compound, space group, method, result
MgNiCu2 intermetallic, "P4/mmm, No. 123", DFT (r2SCAN), principal component of the electric field gradient at the magnesium site 0.57 ×10²¹ V/m²; electric field gradient asymmetry η at the magnesium nucleus 0.00; unsigned quadrupole coupling constant (QCC) of Mg 2.76 MHz; highest Mg NQR frequency 0.829 MHz; principal component of the electric field gradient at the nickel site -2.22 ×10²¹ V/m²; electric field gradient asymmetry η at the nickel nucleus 0.00
CrRh2Pd intermetallic, "P4/mmm, No. 123", DFT (r2SCAN), principal component of the electric field gradient at the chromium site -1.30 ×10²¹ V/m²; electric field gradient asymmetry η at the chromium nucleus 0.00; unsigned quadrupole coupling constant (QCC) of Cr 4.72 MHz; highest Cr NQR frequency 2.36 MHz; principal component of the electric field gradient at the rhodium site 1.18 ×10²¹ V/m²; electric field gradient asymmetry η at the rhodium nucleus 0.00
Ba3Pb2(BO3)3Cl, "C2221, No. 20", DFT (r2SCAN), principal component of the electric field gradient at the lead site -20.7 ×10²¹ V/m²; electric field gradient asymmetry η at the lead nucleus 0.60; principal component of the electric field gradient at the chlorine site -0.81 ×10²¹ V/m²; electric field gradient asymmetry η at the chlorine nucleus 0.78; unsigned quadrupole coupling constant (QCC) of Cl 1.59 MHz; highest Cl NQR frequency 0.873 MHz
thallium nickel platinum selenide Tl2Ni3PtSe6, "P-3m1, No. 164", DFT (r2SCAN), principal component of the electric field gradient at the selenium site -10.3 ×10²¹ V/m²; electric field gradient asymmetry η at the selenium nucleus 0.55